DFT results

Within r2SCAN+rVV10, C10H12N2O8S2 in P-1 is found to have a hole mass (at 14° from [1−11]) of 44 m_e. B19 TiPd was studied in DFT (r2SCAN), where its plasma frequency equals 3.83 eV, its rms Fermi velocity equals 3.11 ×10⁵ m/s, its resistivity times mean free path equals 11.4 ×10⁻¹⁶ Ω m², its lowest plasma frequency equals 3.71 eV, its highest plasma frequency equals 3.95 eV and its resistivity times mean free path along best axis equals 10.2 ×10⁻¹⁶ Ω m². Within DFT (r2SCAN), KNa3Cd4F12 in Im-3 is found to have a distance to the next valence band of 0.00 eV. Within DFT (r2SCAN), Sc6InSi2 in Immm (remark: metallic, and in good metals electrons carry most of the heat) is found to have a bulk over shear modulus of 1.58, a longitudinal sound speed of 6.18 km/s, a transverse sound speed of 3.62 km/s, a mean sound speed of 4.01 km/s, a Debye temperature of 431 K and a minimum lattice thermal conductivity of 0.97 W/(m K). Within DFT (r2SCAN), YHf3Ru4 in R-3m is found to have a plasma frequency of 5.09 eV, a rms Fermi velocity of 8.64 ×10⁵ m/s, a resistivity times mean free path of 16.8 ×10⁻¹⁶ Ω m², a lowest plasma frequency of 5.07 eV, a highest plasma frequency of 5.12 eV and a resistivity times mean free path along best axis of 16.7 ×10⁻¹⁶ Ω m². Within DFT (r2SCAN), MgB in Fmmm is found to have a volume of 12.7 Å³ per atom. Within DFT (r2SCAN), YNbB3 in P21/m is found to have a states at the Fermi level per eV per atom of its element (Y 4d) of 0.44, a states at the Fermi level per eV per atom of its element (Nb 4d) of 0.42 and a states at the Fermi level per eV per atom of its element (B 2p) of 0.076. Within r2SCAN+rVV10, BeTe in R-3m is found to have a volume of 23.5 Å³ per atom. Cr4OF11 in P1 was studied in r2SCAN+U, where its electron density of states mass equals 25 m_e, its effective density of conduction states at 300 K equals 3.1e+21 per cm³, its distance to the next conduction band of its spin equals 1.67 eV, its hole density of states mass equals 23 m_e, its effective density of valence states at 300 K equals 2.7e+21 per cm³ and its distance to the next valence band of its spin equals 0.38 eV. Sc20Si12C in P2/m was studied in DFT (r2SCAN), where its elastic constant (C11) equals 151 GPa, its elastic constant (C12) equals 37.3 GPa, its elastic constant (C13) equals 36.8 GPa, its elastic constant (C22) equals 224 GPa, its elastic constant (C23) equals 53.7 GPa and its elastic constant (C33) equals 225 GPa. Within DFT (r2SCAN), Sc2CrAuC in P4/mmm is found to have a formation energy of -0.58 eV per atom. C5H4O3N2 in Cmc21 was studied in hybrid DFT (HSE06), where its theoretical least direct gap equals 4.54 eV and its theoretical band gap with spin-orbit coupling equals 4.08 eV.